Simulation summary

| formula | symmetry | case | functional | remark | mean outward relaxation of the nearest neighbours around the defect [angstrom] | maximum host-atom displacement [angstrom] |
|---|---|---|---|---|---|---|
| trigonal In$_{6}$N$_{5}$As | P3m1, trigonal | V$_{N}^{×}$ defect (site 3 of 5), periodic cell with 36 atoms | DFT (r2SCAN) | - | -0.095 | 0.259 |
| trigonal TaSn$_{3}$S$_{2}$Se$_{6}$ | P3m1, trigonal | V$_{Se}^{×}$ defect (site 1 of 6), periodic cell with 48 atoms | r2SCAN+D3(BJ) | - | 0.421 | 0.486 |
| tetragonal ZrPd$_{12}$Bi$_{3}$ | P4/mmm, tetragonal | V$_{Pd}^{×}$ defect (site 3 of 5), periodic cell with 32 atoms | DFT (r2SCAN) | - | -0.004 | 0.086 |
| tetragonal MgNi$_{2}$In | P4/mmm, tetragonal | V$_{Ni}^{×}$ defect, periodic cell with 32 atoms | DFT (r2SCAN) | - | -0.039 | 0.083 |
| In2Ga3P2Sb3 | Cm | neutral Ga-on-In antisite (next to 2 P and 2 Sb), 30-atom cell | DFT (r2SCAN) | - | -0.136 | 0.138 |
| eldfellite (NaFeS$_{2}$O$_{8}$) | - | Fe$_{S}^{×}$ defect, periodic cell with 36 atoms | DFT (r2SCAN) | not the ground state | 0.159 | 0.216 |
| Ag2Cu7 | C2/m | neutral Cu vacancy (next to 3 Ag and 9 Cu), 27-atom cell | DFT (r2SCAN) | - | -0.019 | 0.071 |
| ZrPdZn11 | P-1 | neutral Zn vacancy (next to 10 Zn), 26-atom cell | DFT (r2SCAN) | - | -0.097 | 0.179 |
| triclinic Sc$_{5}$TeSe$_{5}$ | P-1, triclinic | Sc$_{Se}^{×}$ defect (site 1 of 3), periodic cell with 33 atoms | DFT (r2SCAN) | - | 0.142 | 0.183 |
| trigonal Ba$_{3}$ScNb$_{2}$O$_{9}$ | P-3m1, trigonal | V$_{O}^{×}$ defect (next to 1 Nb and 1 Sc), periodic cell with 30 atoms | DFT (PBEsol) | - | 0.078 | 0.091 |
| triclinic Au$_{5}$In$_{6}$Sb$_{4}$ | P1, triclinic | V$_{Au}^{×}$ defect (site 5 of 5), periodic cell with 30 atoms | DFT (r2SCAN) | - | -0.146 | 0.350 |
| SrPb2O2Cl2 | C2/m | neutral Pb-on-Sr antisite, 28-atom cell | r2SCAN+rVV10 | - | 0.023 | 0.052 |
| tetragonal Li$_{2}$RaSiS$_{4}$ | I-42m, tetragonal | V$_{Ra}^{×}$ defect, periodic cell with 32 atoms | DFT (r2SCAN) | - | -0.002 | 0.200 |
| Cu2MoTe4 | I-4 | neutral Mo-on-Cu antisite, 35-atom cell | r2SCAN+rVV10 | - | 0.055 | 0.078 |
| Hf2NbCr2C5 | R3m | neutral Nb vacancy, 40-atom cell | DFT (PBEsol) | - | 0.018 | 0.288 |
| orthorhombic ordered YGa$_{1.5}$Al$_{1.5}$ | Pmmm, orthorhombic | V$_{Y}^{×}$ defect, periodic cell with 32 atoms | DFT (r2SCAN) | - | -0.158 | 0.181 |